First-principles data

[r2SCAN] δ-Ni2Si(010) with a flat, clean surface, primitive surface cell (remark: not checked against measurements): electron band-switching probability on reflection = 0.37
[r2SCAN] Si-terminated C54 TiSi2(011) with a flat, clean surface, cut with its top layer 1.04 Å above the next (Si) layer, primitive surface cell, with a the shortest axis and c the longest (remark: not checked against measurements): electron band-switching probability on reflection = 0.42
[r2SCAN] atomically smooth, adsorbate-free Al-terminated CuAl(20-1) in the C2/m structure, cut with its top layer 0.51 Å above the next (Al) layer, termination variant 1, primitive surface cell, cell with β = 125° (remark: not checked against measurements): electron band-switching probability on reflection = 0.34
[r2SCAN] flat, adsorbate-free fcc Cu(322) surface, (1×1) surface cell (remark: not checked against measurements): electron band-switching probability on reflection = 0.00